## the reaction dmbd* + O* → CH3C(CH)C(CH2)CH3* + OH* on Ru(10-15), dmbd: 2,3-dimethylbutadiene
harmonic transition-state theory on optB88-vdW//rev-vdW-DF2 results
remark: the same calculation in rev-vdW-DF2 missed its lab check on barriers
log₁₀(k1/s⁻¹), forward step, per site with θ = 1 for each adsorbed reactant, T = 200 °C: -6.1
log₁₀(k1/s⁻¹), forward step, per site with θ = 1 for each adsorbed reactant, T = 300 °C: -2.9
log₁₀(k1/s⁻¹), forward step, per site with θ = 1 for each adsorbed reactant, T = 400 °C: -0.6
log10 of the site-normalized backward rate constant in s⁻¹ at unit coverages, 300 °C: 2.3

## elementary step BH3* → BH2* + H* on O-covered Mo(110) with 8.0 preadsorbed O atoms per nm², supercell area of 1.12 nm²
harmonic transition-state theory on optB88-vdW//rev-vdW-DF2 results
remark: the same calculation in rev-vdW-DF2 missed its lab check on clean surfaces' barriers; the layer rearranges into a higher form than its reference, and a lower one may exist
log₁₀ of the forward rate constant kf (s⁻¹) at 200 °C: 10.8
log₁₀ of the forward rate constant kf (s⁻¹) at 300 °C: 11.3
log₁₀ of the forward rate constant kf (s⁻¹) at 400 °C: 11.6